First-principles data

compound  symmetry  case  functional  remark  calculated largest gap near EF [eV]  calculated HOMO-LUMO gap [eV]  total spin moment per cell [Bohr magnetons]  maximum atom-resolved spin moment [Bohr magnetons]  measured
6H-ZnS  P63mc  neutral Zn vacancy (site 2 of 3), 36-atom cell  HSE06  doubtful: the moment doesn't fit the electron count, so bands are partly filled on this k-mesh  2.843  0.000  0.998  0.317  undoped ZnS (6H, P63mc): band gap = 3.84 eV